Simulation summary

We ran rev-vdW-DF2 on 1T-HfTe₂ [P-3m1] and found that its volume is 29.9 Å³ per atom.

When SbTe₂Se₆ [C2/m] is calculated with r2SCAN+rVV10, the ratio of the second-greatest to the greatest of the three principal plasma energies is 0.96, the share of sunlight that a flat surface absorbs is 53 %, the transmittance of daylight through a film 10 nm thick is 18 %, the plasmonic quality −ε1/ε2 at 633 nm is 0.00, the reflectance at 633 nm is 49 % and the contrast of the reflectance between polarisations at 633 nm is 6 points.

When the (100) surface of pyrite-type RhSe2 [Pa-3] is calculated with r2SCAN meta-GGA, the surface energy is 0.43 J/m².

When Ga₂Ca₃Si₃O₁₂ garnet is calculated with r2SCAN meta-GGA, the magnetic moment is 0.00 μB per atom.

When IrLa₆O₁₂ [R-3] is calculated with r2SCAN meta-GGA, the computed band gap is 1.16 eV.

We ran r2SCAN+rVV10 on YCa₂Se₃ [P-3m1] and found that its bulk modulus is 64 GPa.

We ran DFT (PBEsol) on zircon-type VTmO₄ and found that its formation energy is -3.12 eV per atom.

We ran r2SCAN meta-GGA on Zr4BN [Imma] and found that its magnetic moment is 0.00 μB per atom.

When BiNiO3 [P-1] is calculated with r2SCAN+U, the lowest optical vibration at Γ is 73 cm⁻¹.

When Al₂AsP [R3m] is calculated with perturbation theory (r2SCAN), the electronic permittivity, as AMSET was given it is 7.8.

We ran r2SCAN+rVV10 on the (010) face of InBa [Cmcm] and found that its surface energy is 0.49 J/m².

We ran r2SCAN meta-GGA on Ti₂Pb₃O₇ [Cmc2₁] and found that its magnetic moment is 0.00 μB per atom.

When Hf₅BSb₃ [P6₃/mcm] is calculated with r2SCAN meta-GGA, the shear modulus is 80 GPa and the Young's modulus is 200 GPa.

We ran anisotropic Eliashberg theory in r2SCAN on Ni₂TiMg₃ [Fd-3m] and found that its superconducting temperature by anisotropic Eliashberg theory in r2SCAN, with any correction for spin-orbit coupling is 0.0 K.

When Ga₃Ru₄Sc [Pmmm] is calculated with r2SCAN meta-GGA, the formation energy is -0.43 eV per atom.

We ran HSE06 hybrid DFT on AcNaS₂ [I4₁/amd] and found that its volume is 27.9 Å³ per atom.